Simulation summary

[r²SCAN on HSE06 geometries] m-hafnium(IV) oxide, C atom occupying an O lattice site neighboring interstitial Li, charge 0, spin 1/2, on the O site with 4 Hf at a mean 2.20 Å, about C1 symmetry, nucleus: O with 4 Hf at 2.16 to 2.28 Å, 2.64 Å from the atom with the most spin: site spin magnetisation (Voronoi-cell integration) = 0.033 electrons